crystal	system	method	remark	electric quadrupole coupling constant C_Q of the O-17 nucleus [MHz]	electric field gradient asymmetry parameter
amorphous InGaZnO$_4$	O atom (bonded to 1 In, 1 Ga and 1 Zn; 3.39 Å from the defect) at an O vacancy holding one H (charge -1; as H on metal; the missing O was bonded to 3 In and 1 Ga; nearest metals Ga at 1.5 Å, Zn at 1.9 Å, Ga at 2.2 Å, Zn at 3.2 Å and Ga at 3.3 Å)	DFT (r2SCAN)	such values missed their lab check; a learned potential made the glass; metals trap two of the electrons, and in HSE06 such forms are almost never as stable as charge +1	4.19	0.66